Si$_{5}$Ge$_{2}$CSn$_{2}$ [Cm, No. 8] was studied in rSCAN, where its density of states within about 0.4 eV of the Fermi level equals 0.050 states/eV per atom.
Within r2SCAN, Ca substituting for La in LaYbS3 [Cmcm] (1 in 6) (remark: doubtful) is found to have a density of states within about 0.4 eV of the Fermi level of 2.731 states/eV per atom.
Within rMS-RPBEl, Ti$_{2}$FeAl$_{3}$ [P6$_{3}$/mmc, No. 194] is found to have a density of states within about 0.4 eV of the Fermi level of 0.827 states/eV per atom, a spin polarisation near the Fermi level of 6.93 % and a largest spin moment on one atom of 1.192 μB.
Within MS-PBEl, Cu$_{3}$SbSe$_{4}$ [I-42m, No. 121] is found to have a density of states within about 0.4 eV of the Fermi level of 0.338 states/eV per atom.